r2SCAN with a full core hole predicts that an O atom (neighbours Ga at 1.85 Å (which has 4 O), Ga at 1.95 Å (5 O), Zn at 2.10 Å (4 O), In at 2.24 Å (5 O); 2.92 Å from the defect) at an O vacancy (charge +2; the missing O was bonded to 2 In and 1 Ga; nearest metals In at 2.6 Å, In at 2.6 Å, Zn at 2.8 Å, In at 2.9 Å and Ga at 3.1 Å) in non-crystalline InGaZnO4 formed by cooling at 270 kelvin per picosecond (convolved with a 1 eV broadening function, energies calibrated on the observed peak of ZnO) (remark: such values missed their lab check; a learned potential made the glass) has a photon energy at which the O K-edge absorption cross section first reaches 0.25 Mb of 532.71 eV, an E_centroid (O K-edge XAS, 528–548 eV) of 538.77 eV, an energy of the 1st of 3 peaks in the oxygen K-edge X-ray absorption spectrum of 534.8 eV, a hν at the 2nd of 3 O K-edge absorption maxima of 540.2 eV and an E_peak (O K-edge absorption, peak 3 of 3) of 543.0 eV.

HSE06//r2SCAN+rVV10 predicts that the removal of one surface atom as SiCl(g) on clean (2×2) adatom-reconstructed Si(111) surface, with rest atoms, after uptake of 7.8 Cl atoms/nm² (surface area of 1.53 nm² per cell) (remark: not checked against measurements; a rebuilt layer, which a real surface needn't reach; an upper bound) has a minimum removal energy over the sites sampled, any ligands coming from the surface of 4.07 eV.

PBEsol predicts that polar orthorhombic (Pca21) ZrO2 with Y on 3.12% of the cation sites and Cl on 1.56% of the anion sites (stress-free, one quasi-random Zr31YO63Cl cell) (remark: not checked against measurements) has a VRH bulk modulus of 198 GPa and an isotropic aggregate shear modulus, (GV + GR)/2 of 100 GPa.

PBEsol gives Al:Hf0.5Zr0.5O2 in the antipolar Pbca phase, 6.25 cation% Al, with compensating V_O on 1.56% of O sites (+1% biaxial strain relative to the polar phase's (001) plane, lowest-energy orientation for this phase, one Hf15Zr15Al2O63 SQS cell) (remark: not checked against measurements) an energy relative to the polar orthorhombic Pca2_1 film of -0.7 meV per formula unit.

HSE06 on r2SCAN geometries predicts that a Zn atom (bonded to 4 O; 2.05 Å from the defect) at an O vacancy (charge +2; the missing O was bonded to 4 Zn; nearest metals Zn at 2.0 Å, Zn at 2.1 Å, Zn at 2.3 Å, Zn at 2.5 Å and Zn at 3.3 Å) in indium zinc oxide (amorphous, 1 In per 5 Zn) (remark: such values missed their lab check; a learned potential made the glass; includes a lasting rearrangement of the glass) has a nuclear quadrupole coupling constant C_Q of ⁶⁷Zn of 18.5 MHz.

ωB97M-V//ωB97X-D3(BJ) predicts that the reactant complex of the gas-phase addition WOF4 + SiH3N(CH3)2 → W(N(CH3)2)(SiH3O)F4 (S = 0) (remark: not checked against measurements) has a 298 K enthalpy referenced to the isolated reactants of -63.2 kJ/mol.

r2SCAN + T-matrix and Boltzmann transport predicts that C on Be's site in wurtzite BeO [P63mc] (charge -2, C relaxed off the site, like an interstitial beside a vacancy, no free-carrier scattering, 1e20 defects/cm³, averaged over directions) (remark: this method missed its lab check on dopants that give free carriers; the defect's scattering is probably a little low) has a relative lowering of the 300 K lattice thermal conductivity of 66 % and a thermal resistivity increment ΔW (300 K) of 5.4 m K/kW.

G0W0@ωB97X-D3(BJ)//ωB97X-D3(BJ) gives gaseous Ru(allyl)2(CO)2 (name: bis(allyl)dicarbonylruthenium) (remark: not checked against measurements) an electron binding energy of occupied level 7, numbered downward from the highest with degenerate levels taken together of 11.5 eV, an electron binding energy of occupied level 8, numbered downward from the highest with degenerate levels taken together of 13.4 eV, an electron binding energy of occupied level 9, numbered downward from the highest with degenerate levels taken together of 14.7 eV, an electron binding energy of occupied level 10, numbered downward from the highest with degenerate levels taken together of 15.3 eV, an electron binding energy of occupied level 11, numbered downward from the highest with degenerate levels taken together of 15.7 eV and an electron binding energy of occupied level 12, numbered downward from the highest with degenerate levels taken together of 16.1 eV.

r2SCAN predicts that an O atom (bonded to 2 Ga and 1 Zn; 3.01 Å from the defect) at interstitial H (charge -1; as a hydroxyl; nearest metals Zn at 2.5 Å, Ga at 2.5 Å, Zn at 2.5 Å, Ga at 2.6 Å and Ga at 3.0 Å) in gallium zinc oxide (amorphous, 1 Ga per 1 Zn) (remark: not checked against measurements; a learned potential made the glass; metals trap two of the electrons; includes a lasting rearrangement of the glass; without the cell's charged background, about 0.2 eV higher per unit of positive charge; with the core hole its sign may differ) has an O 1s binding energy shift without final-state effects, relative to the O average in the defect-free film of -0.09 eV and an initial-state O 1s core-level binding energy shift relative to the same atom in the defect-free structure of -0.16 eV.

PBEsol ΔSCF on HSE06 geometries predicts that an N atom (bonded to 3 Ga at 1.81 to 1.89 Å; 2.7 Å from the defect's centre; 1.2 Å into the GaN from the interface at the N face (000-1) of GaN) at an N vacancy (charge +3; 3.3 Å into the GaN from the interface at the N face (000-1) of GaN) in a stack of Si3N4 on polar GaN surfaces (remark: atoms' shifts narrowly missed their lab check; one small model of the interface; a final state kept from drawing electrons into an empty level) has a N 1s CLS vs. the mean BE in the defect-free GaN interior of 0.67 eV, an initial-state (IS) core-level shift ΔEIS of N 1s, with the mean binding energy inside the defect-free GaN taken as zero of 0.87 eV and a final-state contribution to the N 1s binding-energy shift relative to the mean line inside defect-free GaN of -0.20 eV.

harmonic transition-state theory on rev-vdW-DF2 predicts that the decomposition of MoBr2* into MoBr* and Br* over the Mo/Si-terminated (110) facet of MoSi2 in its tetragonal phase (remark: this method missed its lab check on barriers) has a log10 k_fwd (s⁻¹) at 200 °C of 1.5, a log10 k_fwd (s⁻¹) at 300 °C of 3.5, a log10 k_fwd (s⁻¹) at 400 °C of 4.9 and a base-10 logarithm of the per-site reverse rate constant in s⁻¹ at 300 °C and unit coverages of 8.4.

transition-state theory with Eckart tunneling on PBE0-D3(BJ)//ωB97X-D3(BJ) predicts that the gas-phase protolysis Pt(CH3)3Cp + HI → Pt(CH3)2CpI + CH4 (remark: the same calculation in ωB97M-V missed its lab check on rates) has a common logarithm of the high-pressure limiting rate coefficient in cm³ molecule⁻¹ s⁻¹ at 100 °C of -25.6, a common logarithm of the high-pressure limiting rate coefficient in cm³ molecule⁻¹ s⁻¹ at 200 °C of -23.2, a common logarithm of the high-pressure limiting rate coefficient in cm³ molecule⁻¹ s⁻¹ at 300 °C of -21.6 and a common logarithm of the high-pressure limiting rate coefficient in cm³ molecule⁻¹ s⁻¹ at 400 °C of -20.5.

rev-vdW-DF2//r2SCAN+rVV10 predicts that the reaction 1/2 Cl2(g) → Cl(surface) on initially bare Rh(100), after adsorbing 0.9 Cl per nm² (1.15 nm² cell) (remark: r2SCAN+rVV10 missed its lab check) has a mean ΔE_rxn from zero up to this coverage of -2.40 eV.

r2SCAN+rVV10 predicts that the etch step (*O)SiF3 + HCl(g) + NH3(g) → *OH + NH3(g) + SiClF3(g) (HCl breaking the last Si-O back bond, with NH3 as the proton's relay; once the site has reacted with 2 HF) on amorphous SiO2 surface with a coverage of 4.1 OH/nm² (at the silicon atom originally bound to fluorine at 1.56, 1.57 and 1.57 Å and to oxygen at 1.60 Å, with the 1.60 Å bond being cleaved, 1.45 nm² slab model) (remark: this method missed its lab check on barriers; a barrierless path may exist; a higher saddle may lie on the way; one patch of a glass that a learned potential made; one site of one small amorphous model; the saddle covers only a later part of the step; the surface is metastable, as it has a lower form) has a barrier height relative to the separated reactants of -0.51 eV.

PBEsol on r2SCAN geometries gives Be solute in cubic NiSi2 [Fm-3m, cubic] (chemical potentials bounded by the elemental phases or spontaneous vacancy formation, competing compounds not considered) (remark: the same calculation in r2SCAN missed its lab check; this route is in doubt) an equilibrium Ea for Si-vacancy-assisted diffusion from the ground-state site, Ni-rich of 1.59 eV and a Q (V_Si mechanism, equilibrium, Si-rich, from the most stable site) of 2.27 eV.

PBEsol on HSE06 geometries predicts that a defect pair of F incorporated on the O sublattice and Ti incorporated on the Hf sublattice in HfO4Zr [Pc, monoclinic] (polar orthorhombic phase, Hf and Zr in alternate (001) planes, charge 0, spin 1/2, on the O site with 2 Hf and 1 Zr at a mean 2.11 Å, about C1 symmetry, nucleus: F with 1 Ti at 2.15 Å, 1 Hf at 2.27 Å and 1 Zr at 2.29 Å, part of the defect, 2.15 Å from the atom with the most spin) has a Voronoi atomic spin population ρ of 0.016 electrons.